Computed values

| Crystal | Case | Theory | Remark | Bader charge of O with the core hole (hole charge included) [e] |
|---|---|---|---|---|
| HfO$_2$(001) (monoclinic, clean surface) | surface O atom (bonded to 2 Hf, and to C of the adsorbate; 0.1 Å above the adsorbate-free surface's top heavy atom; O-Hf 2.41 to 2.43 Å, O-adsorbate C 1.24 Å) beside reacted hexafluorobutadiene (split into C4F4 (on Hf and O) and 2 × F (on Hf)), adsorption density 0.95 nm⁻² | r2SCAN on r2SCAN+rVV10 geometries | the surface is metastable, as it has a lower form; other products may be lower; less sure, as electrons probably drifted into a level that the hole pulls down | -0.75 |